Simulation summary

crystal, space group, case, functional, remark, result
Sc₄GeSe₃, "I4/mmm, tetragonal", -, r²SCAN, -, electron-phonon interaction constant λ_el-ph 0.30; percentage of the electron-phonon coupling constant λ from the three lowest branches 12 %; superconducting transition temperature 0.00 K; T_c (anisotropic) 0.00 K; Sommerfeld constant γ including the electron-phonon factor (1 + λ) 10 mJ/(K² mol of formula units); sum of the spin-up and spin-down DOS at the Fermi energy 0.41 per eV per atom
BaB₂S₆, "Cmce, orthorhombic", -, r²SCAN, -, wavenumber of the highest-lying longitudinal polar phonon 711 cm^-1
CsYZnTe3, Cmcm, -, r2SCAN+rVV10, -, root-mean-square displacement of Cs along one axis at 0 K 0.051 angstrom; root-mean-square displacement of Y along one axis at 0 K 0.044 angstrom; root-mean-square displacement of Zn along one axis at 0 K 0.052 angstrom; root-mean-square displacement of Te along one axis at 0 K 0.041 angstrom
CuGaTeS, I212121, -, r²SCAN, -, maximum longitudinal piezoelectric modulus e 0.07 C/m2; longitudinal piezoelectric d constant maximised over direction 0.8 pC/N; maximum shear piezoelectric coefficient d 2.1 pC/N; magnitude of d_h 0.0 pC/N; maximum g_33 over all directions 7.6 mV m/N; square of the maximum thickness-mode electromechanical coupling factor 0.0 %
BaSi₂P₂, "P4₂mc, tetragonal", hole transport, r2SCAN + SOC, "The undoped crystal's own electrons and holes change the coefficient by 10 μV/K or more up to 10¹⁸ per cm³ at 900 K, and the second set's often at heavier doping and lower temperature too. Those values hang on the gap, and on giving electrons and holes the same relaxation time. r2SCAN usually makes a gap too narrow. HSE06 gives these bands a gap of 1.33 eV", peak τ-scaled power factor σS²/τ at 600 K under the constraint abs(S) ≥ 100 μV K⁻¹ 6.0 ×10¹⁰ W/(m K² s); peak τ-scaled power factor σS²/τ at 900 K under the constraint abs(S) ≥ 100 μV K⁻¹ 11 ×10¹⁰ W/(m K² s)
ordered Sb₂Se₀.₇₅S₂.₂₅, "P1̄, triclinic", -, HSE06, -, "undoped Seebeck coefficient along the best-conducting direction at 900 K -822 μV K⁻¹; zero-doping Seebeck coefficient at 900 K in the second most conductive principal direction -150 μV K⁻¹; S (undoped, third-best conducting axis, 900 K) 88 μV K⁻¹"
ThO2, Fm-3m, electrons, r2SCAN + SOC, -, "Seebeck coefficient (1e+18 cm⁻³ doping, 900 K) -904 μV K⁻¹; Seebeck coefficient (1e+19 cm⁻³ doping, 900 K) -706 μV K⁻¹; Seebeck coefficient (1e+20 cm⁻³ doping, 900 K) -507 μV K⁻¹; Seebeck coefficient (1e+21 cm⁻³ doping, 900 K) -308 μV K⁻¹"
LiLaSn2, Cmcm, -, PBEsol + SOC, -, Tc with μ* = 0.10 0.25 K; Tc with μ* = 0.16 0.00 K